| crystal | space group | case | functional | remark | result |
|---|---|---|---|---|---|
| AlAuMg4 | I422, tetragonal | - | PET-OMAD-S (machine-learned potential) | - | G_Hill 19.70 GPa; E_VRH 52.90 GPa; elastic constant C11 68.87 GPa; elastic constant C12 52.07 GPa; elastic constant C13 39.97 GPa; elastic constant C33 104.4 GPa |
| AlRu5W2 | Amm2, orthorhombic | - | PET-OMAD-S (machine-learned potential) | - | G_Hill 102.9 GPa; E_VRH 275.3 GPa; isotropic Poisson ratio (VRH) 0.337; vL (polycrystal) 5.594 km/s; transverse sound velocity vt of the polycrystalline aggregate 2.772 km/s; Debye temperature from elastic wave velocities 384.8 K |
| Th2NiMgN4 | Pmm2, orthorhombic | - | HSE06 hybrid DFT | - | G_Hill 34.57 GPa; E_VRH 94.36 GPa; isotropic Poisson ratio (VRH) 0.365; vL (polycrystal) 4.397 km/s; transverse sound velocity vt of the polycrystalline aggregate 2.029 km/s; Debye temperature from elastic wave velocities 276.5 K |
| Ga3AlSbP2N | Pmm2 | - | MACE-MPA-0 (machine-learned potential) | - | G_Hill 36.97 GPa; E_VRH 95.43 GPa; frequency of the highest optical mode at Γ in the computed cell 453.5 cm-1; excess enthalpy over a mechanical mixture of Pmm2 Ga3AlSb3N and Pmm2 Ga3AlP3N 21.61 meV atom⁻¹; isotropic Poisson ratio (VRH) 0.291; empirical Vickers hardness estimate 5.583 GPa |
| SnBaS3 | R-3c, rhombohedral | - | MACE-MPA-0 (machine-learned potential) | - | G_Hill 13.70 GPa; E_VRH 37.63 GPa; elastic constant C11 69.78 GPa; elastic constant C12 49.53 GPa; elastic constant C13 33.81 GPa; elastic constant C33 73.98 GPa |
| SiBiSe3 | R-3, rhombohedral | - | PET-OMat-S+D3(BJ) (machine-learned potential) | - | G_Hill 13.68 GPa; E_VRH 34.85 GPa; elastic constant C11 66.14 GPa; elastic constant C12 22.76 GPa; elastic constant C13 12.14 GPa; elastic constant C33 28.44 GPa |
| YCsS2O8 | P-3m1, trigonal | - | DFT (PBEsol) | - | G_Hill 6.68 GPa; E_VRH 18.42 GPa; elastic constant C11 65.69 GPa; elastic constant C12 35.06 GPa; elastic constant C13 11.25 GPa |
| Cu3WTi4 | P4/mmm, tetragonal | - | EAM (force field) | - | G_Hill 52.23 GPa; E_VRH 138.7 GPa; elastic constant C11 171.9 GPa; elastic constant C12 117.9 GPa; elastic constant C13 117.9 GPa; elastic constant C33 156.6 GPa |
| Na2ZrF6 (sodium hexafluorozirconate(IV)) | P-31m, trigonal | - | vdW-DF3-opt2 | - | G_Hill 24.23 GPa; E_VRH 61.89 GPa; elastic constant C11 68.70 GPa; elastic constant C12 27.51 GPa; elastic constant C13 38.73 GPa; elastic constant C33 72.14 GPa |
| CdKSbCl6 | P312, trigonal | - | DFT (PBEsol) | - | G_Hill 5.53 GPa; E_VRH 14.74 GPa; elastic constant C11 30.47 GPa; elastic constant C12 18.00 GPa; elastic constant C13 10.32 GPa |
| MgGeF6 (magnesium hexafluorogermanate) | Fm-3m, cubic | - | SOGGA | - | G_Hill 44.58 GPa; E_VRH 113.9 GPa; elastic constant C11 206.3 GPa; elastic constant C12 24.74 GPa; elastic constant C44 26.49 GPa |
| VWN2 | P-6, hexagonal | - | PET-MAD-S 1.6 (machine-learned potential) | - | G_Hill 178.0 GPa; E_VRH 449.4 GPa; elastic constant C11 543.2 GPa; elastic constant C12 206.5 GPa; elastic constant C13 160.1 GPa; elastic constant C33 710.1 GPa |
| CuPt2NiCo2 | I4/mmm, tetragonal | - | PET-OMat-S (machine-learned potential) | - | G_Hill 85.24 GPa; E_VRH 220.2 GPa; frequency of the highest optical mode at Γ in the computed cell 248.2 cm-1; excess enthalpy over a mechanical mixture of P4/mmm Co2Pt3Cu and P4/mmm Co2Ni3Cu -8.088 meV atom⁻¹; isotropic Poisson ratio (VRH) 0.291; vL (polycrystal) 4.603 km/s |
| TiSiO4 (titanium orthosilicate) | P2/c, monoclinic | - | PET-OMAD-S (machine-learned potential) | - | G_Hill 125.8 GPa; E_VRH 323.8 GPa; isotropic Poisson ratio (VRH) 0.288; vL (polycrystal) 9.839 km/s; transverse sound velocity vt of the polycrystalline aggregate 5.373 km/s; Debye temperature from elastic wave velocities 861.1 K |
| YInP2O8 | I-4m2 | - | PET-OMAD-S (machine-learned potential) | - | G_Hill 63.80 GPa; E_VRH 166.3 GPa; frequency of the highest optical mode at Γ in the computed cell 1042 cm-1; excess enthalpy over a mechanical mixture of I41/amd YPO4 and I41/amd InPO4 9.089 meV atom⁻¹; isotropic Poisson ratio (VRH) 0.303; vL (polycrystal) 6.908 km/s |
| MgCaPH | P4/nmm, tetragonal | - | PET-OMAD-S (machine-learned potential) | - | G_Hill 29.73 GPa; E_VRH 73.32 GPa; elastic constant C11 118.2 GPa; elastic constant C12 12.27 GPa; elastic constant C13 33.95 GPa; elastic constant C33 45.60 GPa |
| CdBeSe2 | Pmc2_1, orthorhombic | - | PET-OMat-S (machine-learned potential) | - | G_Hill 25.33 GPa; E_VRH 66.08 GPa; isotropic Poisson ratio (VRH) 0.304; vL (polycrystal) 4.218 km/s; transverse sound velocity vt of the polycrystalline aggregate 2.237 km/s; Debye temperature from elastic wave velocities 262.1 K |
| Sn2Al2Si2O11 | P-1, triclinic | - | SevenNet-0+D3(BJ) (machine-learned potential) | - | G_Hill 15.97 GPa; E_VRH 41.92 GPa; frequency of the highest optical mode at Γ in the computed cell 969.3 cm-1; isotropic Poisson ratio (VRH) 0.313 |
| ZnCdMgO3 | P3m1, trigonal | - | DFT (PBEsol) | - | G_Hill 28.03 GPa; E_VRH 77.97 GPa; elastic constant C11 162.6 GPa; elastic constant C12 90.31 GPa; elastic constant C13 88.08 GPa |
| Cs4SSe | R-3m, rhombohedral | - | PET-OMAD-S (machine-learned potential) | - | G_Hill 3.57 GPa; E_VRH 9.85 GPa; elastic constant C11 18.73 GPa; elastic constant C12 10.74 GPa; elastic constant C13 11.49 GPa; elastic constant C33 17.37 GPa |
| Al3GaN3P | Amm2, orthorhombic | - | PET-OMat-S+D3(BJ) (machine-learned potential) | - | G_Hill 79.32 GPa; E_VRH 201.4 GPa; isotropic Poisson ratio (VRH) 0.270; empirical Vickers hardness estimate 11.98 GPa; vL (polycrystal) 8.289 km/s; transverse sound velocity vt of the polycrystalline aggregate 4.655 km/s |
| TaSiP | P4/nmm, tetragonal | - | PET-MAD-S 1.6 (machine-learned potential) | - | G_Hill 104.1 GPa; E_VRH 260.1 GPa; elastic constant C11 310.5 GPa; elastic constant C12 119.8 GPa; elastic constant C13 77.11 GPa; elastic constant C33 388.4 GPa |
| Sc6Mg2NO | Fm-3m, cubic | - | DFT (PBEsol) | - | G_Hill 65.76 GPa; E_VRH 159.6 GPa; elastic constant C11 159.9 GPa; elastic constant C12 59.13 GPa; elastic constant C44 78.59 GPa; isotropic Poisson ratio (VRH) 0.213 |
| CuZnSr2As2 | P-6m2, hexagonal | - | PET-MAD-S 1.6 (machine-learned potential) | - | G_Hill 33.72 GPa; E_VRH 83.06 GPa; elastic constant C11 110.2 GPa; elastic constant C12 33.65 GPa; elastic constant C13 29.16 GPa; elastic constant C33 71.01 GPa |
| CdK2Br4 | C2/m, monoclinic | - | PET-OMAD-S (machine-learned potential) | - | G_Hill 8.18 GPa; E_VRH 20.89 GPa; isotropic Poisson ratio (VRH) 0.277; vL (polycrystal) 2.595 km/s; transverse sound velocity vt of the polycrystalline aggregate 1.442 km/s; Debye temperature from elastic wave velocities 152.6 K |
| ZrYAs2 | R-3m, rhombohedral | - | PET-OMAD-S (machine-learned potential) | - | G_Hill 55.86 GPa; E_VRH 142.9 GPa; elastic constant C11 172.8 GPa; elastic constant C12 61.06 GPa; elastic constant C13 85.54 GPa; elastic constant C33 162.0 GPa |
| TiAs2O6F2 | P-3, trigonal | - | rVV10 | - | G_Hill 21.57 GPa; E_VRH 52.01 GPa; elastic constant C11 83.96 GPa; elastic constant C12 1.94 GPa; elastic constant C13 18.42 GPa |
| cubic double perovskite MnSr2TeO6 | - | - | MACE-MPA-0 (machine-learned potential) | not the ground state | G_Hill 59.57 GPa; E_VRH 152.9 GPa; elastic constant C11 202.1 GPa; elastic constant C12 75.77 GPa; elastic constant C44 57.27 GPa; frequency of the highest optical mode at Γ in the computed cell 706.9 cm-1 |
| TiV2Ir | P42/mmc | - | PET-OMat-S (machine-learned potential) | - | G_Hill 81.28 GPa; E_VRH 216.2 GPa; elastic constant C11 355.1 GPa; elastic constant C12 156.4 GPa; elastic constant C13 146.2 GPa; elastic constant C33 303.4 GPa |
| MoVP2 | Pmm2, orthorhombic | 1/1 superlattice | PET-MAD-S 1.6 (machine-learned potential) | - | G_Hill 130.4 GPa; E_VRH 315.9 GPa; isotropic Poisson ratio (VRH) 0.211; vL (polycrystal) 7.532 km/s; transverse sound velocity vt of the polycrystalline aggregate 4.560 km/s; Debye temperature from elastic wave velocities 625.2 K |
| In5P3As2 | Imm2, orthorhombic | - | DFT (PBEsol) | - | G_Hill 29.89 GPa; E_VRH 77.26 GPa; isotropic Poisson ratio (VRH) 0.292; empirical Vickers hardness estimate 4.513 GPa; vL (polycrystal) 4.459 km/s; transverse sound velocity vt of the polycrystalline aggregate 2.415 km/s |
| BiCo2K3O6 | C2/m, monoclinic | - | SevenNet-l3i5 (machine-learned potential) | not the ground state | G_Hill 38.42 GPa; E_VRH 99.60 GPa; frequency of the highest optical mode at Γ in the computed cell 507.7 cm-1; isotropic Poisson ratio (VRH) 0.296; vL (polycrystal) 5.052 km/s; transverse sound velocity vt of the polycrystalline aggregate 2.718 km/s |